DFT results

Formula  Symmetry  Theory  Result
monoclinic Ba<sub>8</sub>Ca<sub>7</sub>La<sub>8</sub>Bi<sub>8</sub>SnO<sub>48</sub>  C2/m, No. 12  r²SCANh  theoretical density 6.84 g cm⁻³; ΔE vs. competing phases 53 meV atom⁻¹
orthorhombic HfSn<sub>2</sub>O<sub>6</sub>  Pbcn, No. 60  DFT (r2SCAN)  magnetization M 0.00 Bohr magnetons per atom